Simulation summary

DFT (PBE) predicts that La2WTe6 [R-3, #148] (under 1.5 GPa pressure) has a DOS within ~0.2 eV of EF of 0.693 states/eV per atom.

rigid-ion Morse (force field) predicts that ordered Mg0.5Zn0.5O [R-3m, #166] has a total-energy difference E − E_P-4m2 of -117.0 meV/atom.